We ran LAK on r²SCAN geometries on an O atom (bonded to 2 Ga and 1 Zn at 1.84 to 2.01 Å) in amorphous In-Ga-Zn oxide (In:Ga:Zn = 2:1:1) (defect-free, quenched sample 6) (remark: such values missed their lab check; a learned potential made the glass) and found that its quadrupole coupling C_Q of ¹⁷O is 4.38 MHz.